Calculated properties

crystal & space group & theory & result \\
\hline
B19 PtV & Pmma & DFT (r2SCAN) & rms displacement along one axis at 0 K (V) 0.040 Å; rms displacement along one axis at 0 K (Pt) 0.027 Å \\
low-temperature 2H-barium manganite & - & r²SCAN+U & rms displacement along one axis at 0 K (Ba) 0.040 Å; rms displacement along one axis at 0 K (Mn) 0.037 Å; rms displacement along one axis at 0 K (O) 0.056 Å \\